- CH3CH2CH2C adsorbed on Ru(10-15): RPBE//rev-vdW-DF2 (remark: the same calculation in rev-vdW-DF2 missed its lab check) formation energy ΔEf with respect to gaseous CH4 and H2 3.45 eV